First-principles data

Q: What does r2SCAN meta-GGA give for CsLi3Ta4S12 (Im-3)?
A: The median of the energy distribution of optical transitions is 1.337 eV.

Task: estimate the HSE06 hybrid DFT result for Cr4CoRh (F-43m).
Answer: calculated bandgap energy 0.00 eV

Task: estimate the DFT (PBEsol) result for AlGaSnBi2 (P42/mmc).
Answer: DOS within ~0.4 eV of E_F 0.500 states/eV per atom

Q: What does HSE06 hybrid DFT give for LiAg2TaSe4 (P-42m)?
A: The calculated minimum direct band gap is 2.545 eV and the hole conductivity effective mass (directional harmonic mean) is 0.699 m0.

Q: What does PET-OMAD-S (machine-learned potential) give for Lu6WO12 (R-3)?
A: The volume is 12.9 A^3/atom.

Q: What does PET-MAD-S 1.6 (machine-learned potential) give for SiGa (I-4m2)?
A: The volume is 16.8 A^3/atom.

Q: What does r2SCAN meta-GGA give for CuAgSn6 (R-3)?
A: The lowest zone-center optical phonon frequency (negative if imaginary) is 34.84 cm-1.

Task: estimate the r2SCAN meta-GGA result for Hg2Mg3Se3Te2 (Cm).
Answer: heat of formation -0.85 eV per atom

Q: What does DFT (PBEsol) give for Hf2SnV2S10 (P-3m1) (at the lattice parameters of Hf2SnV2Se10)?
A: The magnetization M is 0.14 μB/atom.

Q: What does HSE12 give for GeH3Cl (Cmc21)?
A: The electron band mass is 0.57 m0.

Task: estimate the HSE06 hybrid DFT result for α-Mg2V2O7 (-3% uniaxial deformation along [010], cell otherwise fixed).
Answer: lowest zone-center optical phonon frequency (negative if imaginary) 117.4 cm-1

Q: What does DFT (PBEsol) give for GaSe2 (P1) (uniaxially strained by +0.8% along [100])?
A: The volume is 24.0 A^3/atom.